Calculated properties

Formula & Symmetry & Case & Theory & Remark & Result & measured \\
\hline
LiCrPBr & No. 156 & - & DFT-PBEsol & - & calculated bandgap energy 0.45 eV & - \\
scandium oxide & No. 160 & uniaxial strain ε = +2.4% along [11-20] & PBEsol0 & - & calculated bandgap energy 5.29 eV & unstrained Sc2O3 (cubic, Ia-3): band gap = 6.0 eV \\
cubic double perovskite BYNO & - & biaxially strained by +2% in the (111) plane, cell otherwise fixed & DFT-PBEsol & doubtful: the result may have an error that comes from the set-up or the analysis & CBM effective mass 0.67 m₀ & - \\
BiPSe4 & Cmcm & - & hybrid DFT (HSE06) & - & calculated smallest direct gap 1.167 eV & - \\
SnSb$_2$Te$_4$ & - & freestanding sheet & DFT-PBEsol & - & VBM depth below vacuum 4.83 eV & - \\
Fe3Ir2Co3Ga2 & P4mm & - & DFT (LDA) & - & near-Fermi-level density of states (DOS, window half-width ≈ 0.2 eV) 0.634 states/eV per atom; spin polarisation in the vicinity of the Fermi level -41.04 %; highest spin magnetic moment among all atomic sites 2.821 μB & - \\
CuNiTi$_2$O$_6$ & No. 146 & - & revPBE & - & magnetic moment 0.30 Bohr magnetons per atom & - \\
NbTi$_5$O$_{12}$ & No. 12 & biaxially strained by -2.4% in the (001) plane, cell otherwise fixed & DFT-PBEsol & doubtful: the average over energy may be far from the value at the Fermi level itself, and can even change the other way & near-Fermi-level density of states (DOS, window half-width ≈ 0.4 eV) 0.267 states/eV per atom & - \\
ordered Si$_{0.5}$Sn$_{0.5}$ & No. 221 & - & DFT-PBEsol & doubtful: it includes the strain energy of another functional's geometry & energy relative to the R3m phase 196.9 meV atom⁻¹ & - \\
V3InO6 & R3 & on the lattice of V3GaO6 & PW91 & - & magnetic moment 0.20 Bohr magnetons per atom & - \\
Hf$_3$Zr$_3$TiN$_7$ & No. 107 & -2.4% equibiaxial strain in (100) & DFT-PBE & - & c-axis length 30.90 angstrom; mass per unit volume 10.06 g/cc; mean nearest-neighbour distance 2.181 angstrom; minimum first-shell coordination distance d$_{min}$ of Zr 2.136 angstrom; distance from Zr to its farthest first-shell neighbor 2.272 angstrom; perpendicular strain ε$_⊥$ along the (100) normal 1.653 % & - \\
TiPtSe$_4$ & No. 10 & - & rVV10 & - & min. optical phonon freq. at Γ (imag. as negative) -153.1 cm^-1 & - \\